## Pb2SSe (R-3m, #166)
DFT (LDA) results
atomic volume: 25.7 Å^3/atom

## NbCrSe4 (P-6m2, #187)
rev-vdW-DF2 results
remark: doubtful
atomic volume: 20.3 Å^3/atom

## Co3PtPd2O6 (C2/m, #12), +0.75% (010) biaxial strain
DFT (PBEsol) results
atomic volume: 10.2 Å^3/atom

## TiAlHf2C4 (Pmmm, #47), -0.5% [100] uniaxial strain
PET-OMAD-S (machine-learned potential) results
atomic volume: 11.2 Å^3/atom

## In2PAs (P-4m2)
DFT (PBEsol) results
atomic volume: 27.3 Å^3/atom

## NiInSr2O5 (Ima2, #46)
PBE+U results
atomic volume: 14.3 Å^3/atom

## WNbSSe3 (P3m1, #156)
r2SCAN+D3(BJ) results
atomic volume: 20.6 Å^3/atom

## Co3MgO4 (Amm2, #38)
DFT (r2SCAN) results
remark: not the ground state
atomic volume: 12.3 Å^3/atom

## PbSi7C8 (P3m1, #156)
DFT (r2SCAN) results
atomic volume: 11.2 Å^3/atom

## Pt8GeSi7 (Pm, #6), +3% (100) biaxial strain
SevenNet-0 (machine-learned potential) results
atomic volume: 15.9 Å^3/atom

## In2Sc3N5 (R-3m, #166)
PET-OMat-S (machine-learned potential) results
atomic volume: 12.1 Å^3/atom

## Au2Cu2InAg (I4mm)
DFT (r2SCAN) results
atomic volume: 17.4 Å^3/atom

## Sn3Fe13 (Pm-3m, #221), at 2.5 GPa
DFT (PBEsol) results
atomic volume: 12.4 Å^3/atom

## Ti8Si7Ge (P2/m, #10)
DFT (PBE) results
atomic volume: 14.8 Å^3/atom

## Ni2NBr (P-4m2, #115)
DFT (LDA) results
atomic volume: 14.1 Å^3/atom

## SnGe3 (R3m, #160), -1% [0001] uniaxial strain
PET-MAD-S 1.6 (machine-learned potential) results
atomic volume: 26.0 Å^3/atom